DFT results

Pb8S5Se3 (Cm) was studied in SevenNet-0 (machine-learned potential), where its VRH shear modulus G equals 21.19 GPa, its Young's modulus E in the Hill approximation equals 55.13 GPa and its ν (Hill average) equals 0.301.

Within SevenNet-0 (machine-learned potential), tetragonal ScPtIn<sub>2</sub> (I4/mmm) (remark: doubtful: it relaxed to a cell whose proportions differ from the given one's by over 8%) is found to have a VRH shear modulus G of 17.46 GPa, a Young's modulus E in the Hill approximation of 48.44 GPa, an elastic stiffness coefficient c<sub>11</sub> of 95.96 GPa, an elastic stiffness coefficient c<sub>12</sub> of 49.36 GPa, an elastic stiffness coefficient c<sub>13</sub> of 61.84 GPa and an elastic stiffness coefficient c<sub>33</sub> of 113.6 GPa.

Within MACE-MPA-0 (machine-learned potential), orthorhombic Sr<sub>2</sub>AgGa (Amm2) (remark: doubtful: it relaxed to a cell whose proportions differ from the given one's by over 8%) is found to have a VRH shear modulus G of 10.17 GPa, a Young's modulus E in the Hill approximation of 26.73 GPa, a ν (Hill average) of 0.314, a longitudinal acoustic velocity (polycrystalline average) of 2.845 km s⁻¹, a polycrystalline shear wave velocity of 1.481 km s⁻¹ and an elastic Debye temperature θ<sub>D</sub> of 156.1 K.

orthorhombic ZnGePAs (I2<sub>1</sub>2<sub>1</sub>2<sub>1</sub>) was studied in PET-OMAD-S (machine-learned potential), where its VRH shear modulus G equals 41.09 GPa, its Young's modulus E in the Hill approximation equals 103.7 GPa, its ν (Hill average) equals 0.262, its longitudinal acoustic velocity (polycrystalline average) equals 5.137 km s⁻¹, its polycrystalline shear wave velocity equals 2.919 km s⁻¹ and its elastic Debye temperature θ<sub>D</sub> equals 350.2 K.

Within PET-OMat-S (machine-learned potential), monoclinic Ba<sub>2</sub>Cu<sub>4</sub>Zn<sub>5</sub> (C2/m) is found to have a VRH shear modulus G of 16.31 GPa, a Young's modulus E in the Hill approximation of 43.51 GPa, a ν (Hill average) of 0.334, a longitudinal acoustic velocity (polycrystalline average) of 3.276 km s⁻¹, a polycrystalline shear wave velocity of 1.636 km s⁻¹ and an elastic Debye temperature θ<sub>D</sub> of 197.4 K.

monoclinic Sn<sub>7</sub>Si<sub>5</sub> (Cm) was studied in DFT-r2SCAN, where its VRH shear modulus G equals 28.39 GPa, its Young's modulus E in the Hill approximation equals 71.69 GPa, its frequency of the highest optical mode at Γ in the computed cell equals 411.8 1/cm, its mixing energy relative to Si and Sn in the Cmcm structure equals 126.9 meV atom⁻¹, its ν (Hill average) equals 0.262 and its calculated Vickers hardness (empirical relation) equals 4.287 GPa.

Within MACE-MPA-0 (machine-learned potential), Ca2Pd3Si (R-3m) is found to have a VRH shear modulus G of 41.68 GPa, a Young's modulus E in the Hill approximation of 109.2 GPa, an elastic stiffness coefficient c<sub>11</sub> of 160.4 GPa, an elastic stiffness coefficient c<sub>12</sub> of 57.50 GPa, an elastic stiffness coefficient c<sub>13</sub> of 61.60 GPa and an elastic stiffness coefficient c<sub>33</sub> of 180.9 GPa.

Within SevenNet-0 (machine-learned potential), tetragonal Nb<sub>2</sub>TiGe<sub>2</sub> (P4/mbm) is found to have a VRH shear modulus G of 40.44 GPa, a Young's modulus E in the Hill approximation of 111.7 GPa, an elastic stiffness coefficient c<sub>11</sub> of 214.9 GPa, an elastic stiffness coefficient c<sub>12</sub> of 127.6 GPa, an elastic stiffness coefficient c<sub>13</sub> of 133.8 GPa and an elastic stiffness coefficient c<sub>33</sub> of 195.8 GPa.